Rb2SnTe2S (#2) was studied in r2SCAN+rVV10, where its energy spacing of the two uppermost valence bands equals 0.02 eV.

Within r2SCAN+rVV10, CsK5O2I2 (Cmmm) is found to have an energy spacing of the two uppermost valence bands of 0.18 eV.

Within r2SCAN+rVV10, RbKSnSe2S (#2) is found to have an energy spacing of the two uppermost valence bands of 0.01 eV.

CsPaOS2 (#11) was studied in r2SCAN+rVV10, where its energy spacing of the two uppermost valence bands equals 0.14 eV.

Within r2SCAN+rVV10, Tl2PbHgBr4 (#12) is found to have an energy spacing of the two uppermost valence bands of 0.87 eV.

Within r2SCAN+rVV10, KErTe4 (#125) is found to have an energy spacing of the two uppermost valence bands of 0.76 eV.

Na5Ho4Si4O16F (#82) was studied in r2SCAN meta-GGA, where its energy spacing of the two uppermost valence bands equals 0.00 eV.

C5H7N3O4 (#2) was studied in r2SCAN+rVV10, where its energy spacing of the two uppermost valence bands equals 0.00 eV.